Simulation summary

* amorphous GeSe2, one CO2 molecule, at one cell's bottleneck, centred 2.28 Å from the nearest atom of the undisturbed glass, closest contact O to Se 3.00 Å, at the transition state: r²SCAN+rVV10 (remark: a learned potential made the glass) net Bader charge on the molecule -0.11 e, maximum bond length in the molecule 1.169 Å, largest atomic displacement u_max (glass atoms only) 0.79 Å, strain energy of the glass network 0.45 eV